Computed values

When orthorhombic Fe4MnPtPd2 (Pmmm, orthorhombic) (periodic 2/2 multilayer) is calculated with revPBE, the DOS within ~0.4 eV of E_F is 1.040 states/eV per atom, the spin polarization near E_F is -30.66 % and the maximum spin magnetic moment on a single atom is 2.942 μ_B.
We ran optB86b-vdW on rhombohedral In2Al2PAs3 (R3m, rhombohedral) and found that its V/N is 25 Å³ per atom.
We ran GGA-PBEsol on monoclinic Ga2Al2AsP2Sb (Pm, monoclinic) and found that its theoretical energy gap is 0.3 eV.
We ran GGA-PBE on tetragonal CoPtCu2 (P4mm, tetragonal) and found that its V/N is 13 Å³ per atom.
We ran revPBE+D3(BJ) on Li2BrCl (R-3m) (4 + 4 superlattice) and found that its V/N is 18 Å³ per atom.
We ran SevenNet-l3i5 (machine-learned potential) on Mn2Ni2SeSTe2 (P3m1) (1 + 1 superlattice) (remark: doubtful: it relaxed to a cell whose proportions differ from the given one's by over 8%) and found that its E_form is -0.2 eV atom⁻¹.
We ran r²SCAN on Sn4TeSeS6 (C2) (1 + 1 superlattice) and found that its E_form is -0.4 eV atom⁻¹.
We ran PET-OMat-S (machine-learned potential) on rhombohedral Sc2PBi (R-3m, rhombohedral) and found that its bulk elastic modulus is 74 GPa.
We ran PBE+D3(BJ) on a sheet of GaSe (two layers, turned 180°, Se over a hollow) and found that its theoretical energy gap is 1.5 eV.
We ran GGA-PBE on tetragonal Sr2SeS (P4/mmm, tetragonal) (periodic 1/1 multilayer) and found that its hole eff. mass (directional harmonic avg.) is 0.472 m_e.
When cubic perovskite SZO is calculated with PBEsol+U (remark: doubtful), the hole eff. mass (directional harmonic avg.) is 1.219 m_e.
When monoclinic Mg3In3Si2 (Pm, monoclinic) is calculated with GGA-PBE, the E_form is 0.1 eV atom⁻¹.